DFT results

YGdRb2Se4 (P-3m1, trigonal) was studied in r²SCAN+rVV10, where its energy above hull equals 2 meV/atom, its cohesive energy equals 4.66 eV/atom and its density equals 5.00 g/cm³.
Within DFT (r2SCAN), Mg23Y6Se (Fm-3m, cubic) (remark: metallic, and in good metals electrons carry most of the heat) is found to have a bulk over shear modulus of 1.87, a longitudinal sound speed of 5.39 km/s, a transverse sound speed of 3.01 km/s, a mean sound speed of 3.35 km/s, a Debye temperature of 345 K and a minimum lattice thermal conductivity of 0.76 W/(m K).
Hf4Sc2C3S3 (C2/c, monoclinic) was studied in DFT (r2SCAN), where its states at the Fermi level equals 0.36 per eV per atom.
Within r²SCAN+rVV10, Y8CTe3Se3 (R-3m) is found to have a formation energy of -1.5 eV per atom.